At the PBEsol level, Ni2Zn2SbAs (P4mm) shows a bulk modulus K of 128 GPa.
At the PBE level, TiMoCoAl5 (P4/mmm) shows a bulk modulus K of 135 GPa.